First-principles data

Ru(0001)-(2×2) with 0.25 ML of O in hcp sites, surface Ru atom (bonded to O and 9 Ru, and to O of the adsorbate; 1.1 Å below the adsorbate-free surface's top heavy atom; one of 4 alike) beside reacted O3 (split into O (on Ru) and O2 (on Ru)), coverage 0.99 × 10¹⁴ cm⁻² | PBEsol ΔSCF on r²SCAN+rVV10 geometries (remark: other products may be lower) | Ru 3d5/2 binding energy (referenced to the Fermi level, calibrated to one measured line): 280.27 eV | Ru 3d5/2 binding energy shift relative to the substrate peak: 0.28 eV